First-principles data

Formula; Theory; Remark; Result
IrGa/c-BN(110) contact; r2SCAN with HSE06 band edges; this method failed its lab check; "Schottky barrier height for electrons 2.53 eV; Schottky barrier height for holes 3.25 eV"
ZnPtF6(01-12) (R-3) on top of MgTi2O5(110) (Cmcm); r2SCAN+rVV10 with HSE06 band edges; -; "valence band offset (film relative to the substrate) -0.11 eV; conduction band offset (film relative to the substrate) -0.29 eV"
film of crystalline Hf3WN4 on a-ZrO2, interfacial oxygen 2 nm⁻²; r²SCAN; a learned potential made the glass; "metal work function after separation from the dielectric 4.920 eV; work of separation with slabs frozen at the interface geometry 4.919 J/m²"
PtS2(0001) (P-3m1)/GaS(0001) (P63/mmc) interface; r2SCAN+rVV10; -; "work of separation 0.31 J/m²; minimum distance across the interface d_min 3.57 angstrom; dipole potential step across the interface 0.21 eV"
a-Al0.5Hf0.5O1.07N0.46/GaN stack; r2SCAN with hybrid band edges; a learned potential made the glass; valence band offset (VBO, barrier for holes from the semiconductor into the insulator) 0.15 eV
monolayer ZrSe2 stacked on monolayer PtSeTe; r2SCAN+rVV10; unreliable, as it has next to no gap; "interlayer binding energy 14.76 meV Å⁻²; interlayer distance 3.572 angstrom; interlayer dipole step 0.258 eV"
film of MnZr on a-ZrO2; r2SCAN with HSE06 band edges; "a learned potential made the glass; doubtful"; Schottky barrier height for holes 4.216 eV
Ni3Ge/BeTe(110) contact; r²SCAN; -; areal energy density of the interface 1.52 J/m²
BaAg2(011) (Imma) on top of BeO(10-10) (P63mc); r2SCAN+rVV10 with HSE06 band edges; this method failed a lab check: a barrier's change between two metals on one substrate; "Schottky barrier height for electrons 4.07 eV; Schottky barrier height for holes 5.53 eV"
MoSi2 on Ge(111); r2SCAN with HSE06 band edges; -; "Schottky barrier height for electrons 0.72 eV; Schottky barrier height for holes -0.07 eV"
HfO2(010) (Pbca) on top of OsAl2(001) (I4/mmm); r2SCAN+rVV10 with HSE06 band edges; -; "valence band offset (film relative to the substrate) -4.21 eV; conduction band offset (film relative to the substrate) 0.77 eV"
PtO2(110) (Pnnm)/RuAs2(101) (Pnnm) interface; r2SCAN+rVV10; -; "work of separation 2.64 J/m²; minimum distance across the interface d_min 1.87 angstrom; dipole potential step across the interface 2.15 eV"
TiGa3/Ge(110) contact; r2SCAN with HSE06 band edges; this method failed its lab check; "Schottky barrier height for electrons 0.57 eV; Schottky barrier height for holes 0.09 eV"
Mg2SiO4(101) (Pnma) on top of ZnSe(100) (F-43m); r2SCAN+rVV10 with HSE06 band edges; -; "valence band offset (film relative to the substrate) -2.03 eV; conduction band offset (film relative to the substrate) 2.41 eV"
I4/mcm Ta2Si(101) on I41/amd BaCu2O2(112); r2SCAN+rVV10 with HSE06 band edges; this method failed a lab check: a barrier's change between two metals on one substrate; "Schottky barrier height for electrons 0.43 eV; Schottky barrier height for holes 2.15 eV"
Mo0.5W0.5Te2 on InSe; HSE06 with r2SCAN's spin-orbit shift; -; "calculated energy gap of the bottom layer 2.388 eV; calculated energy gap of the top layer 1.286 eV"